Calculated properties

Sr6N2BiAs in Fm-3m by r²SCAN => Voigt–Reuss–Hill shear modulus 41.44 GPa, polycrystalline Young's modulus (Hill) 97.38 GPa, elastic stiffness constant C11 111.4 GPa, elastic stiffness constant C12 19.20 GPa, elastic stiffness constant C44 38.61 GPa
Sc3Ga2N5 in I4/mmm by GGA-PBEsol => atomic volume 10.5 Å^3/atom
AuLiSe in P4/mmm by GGA-PBE (remark: without LO-TO splitting) => highest phonon wavenumber at q = 0 (without LO–TO splitting) 265 cm^-1
Sn2GeSiO8 in Cmm2, -3.6% biaxial strain in the (010) plane by GGA-PBEsol => average electron effective mass 0.28 m_0